[HSE06] amorphous 4:2:3 indium-gallium-zinc oxide, O vacancy holding one H (charge 0; as H on metal; the missing O was bonded to 3 In; nearest metals In at 2.1 Å, In at 2.2 Å, In at 2.3 Å, Ga at 3.0 Å and Zn at 3.4 Å) (remark: not checked against measurements; a learned potential made the glass; a separate and much higher structure than the next lower charge's; it may ionize in a larger cell): E(q) − [E(q+1) + E(q−1)]/2 (positive means charge state q is never stable) = 1.94 eV
[HSE06] a-InGaZnO₄ at a low density of 5.24 g/cm³, O vacancy holding one H (charge 0; as H on metal; the missing O was bonded to 2 In and 2 Zn; nearest metals Zn at 1.8 Å, Zn at 2.0 Å, Ga at 3.3 Å, In at 3.3 Å and In at 3.4 Å) (remark: not checked against measurements; a learned potential made the glass; it may ionize in a larger cell): E(q) − [E(q+1) + E(q−1)]/2 (positive means charge state q is never stable) = 1.24 eV